Computed values

Task: estimate the PBEsol on r2SCAN+rVV10 geometries result for a freestanding (011)-oriented monoclinic ZrO2 (P21/c) thin film with a thickness of 8 cation layers (with 3 × (O replaced by NH) on each face per 38 Å² cell) (remark: not checked against measurements; sensitive to the arrangement of H).
Answer: magnitude of the difference between its faces' vacuum levels 0.00 eV

Q: What does r2SCAN on r2SCAN+rVV10 geometries give for a free-standing (001) film of 6 cation layers cut from tetragonal (P42/nmc) HfO2 (indexed on a 3.6 × 3.6 × 5.2 Å cell, with 4 H2O taken up on each face per 25 Å² cell) (remark: not checked against measurements; the film left that phase as it relaxed, and what it became depends on the search; some molecules are loosely bound and turn easily; sensitive to the arrangement of H)?
A: The magnitude of the difference between its faces' vacuum levels is 1.27 eV.